Calculated properties

Calculations on a sheet of Cu2Te4BrCl with PBE+D3 yield a mixing energy relative to isostructural CuTe₂Cl and CuTe₂Br sheets of 0.363 meV/atom.